First-principles data

LaSnOTe2 (P4/nmm, tetragonal) / r2SCAN+rVV10 / volume-normalized absorption cross section of a small nanosphere in water (400–700 nm): 13 μm²/μm³ / volume-normalized absorption cross section of a small nanosphere in water (700–1350 nm): 11 μm²/μm³
MnCr2TaO8 (Cmmm, orthorhombic) / r2SCAN+U / electron effective mass m*: 2.70 mₑ